Simulation summary

With r²SCAN, we obtain for MgPd4Pt4 [I4/mmm] a field gradient's asymmetry (Pd) of 0.75. With r²SCAN, we obtain for BaBiAsO6 [P312] a rms displacement at 298 K (O, c) of 0.102 Å and a rms displacement at 298 K (O, perpendicular to c) of 0.094 Å.